According to r2SCAN, an O atom (bonded to 2 In and 1 Zn; 3.68 Å from the defect) at an O vacancy (charge 0; the missing O was bonded to 3 In; nearest metals In at 1.7 Å, In at 1.8 Å, In at 2.1 Å, Zn at 3.1 Å and In at 3.2 Å) in amorphous InGaZnO4 (a-InGaZnO4) (remark: such values missed their lab check; a learned potential made the glass) has a quadrupole coupling C_Q of ¹⁷O of 3.51 MHz and a field-gradient asymmetry η of 0.10.